First-principles data

We ran PBE on SnTi<sub>2</sub>O<sub>6</sub> [C222] and found that its lowest optical phonon at the zone centre (negative if imaginary) is -33.17 cm⁻¹ and its mean electronic relative permittivity is 3.183.

We ran SevenNet-l3i5 (machine-learned potential) on PdTiGe [P4/nmm] and found that its lowest optical phonon at the zone centre (negative if imaginary) is 60.04 cm⁻¹.

We ran PBEsol on TaSi<sub>2</sub> [I4/mmm] and found that its lowest optical phonon at the zone centre (negative if imaginary) is 269.6 cm⁻¹.

When Na9Ga4 [Cmcm] is calculated with PET-OMat-S (machine-learned potential), the lowest optical phonon at the zone centre (negative if imaginary) is 15.24 cm⁻¹.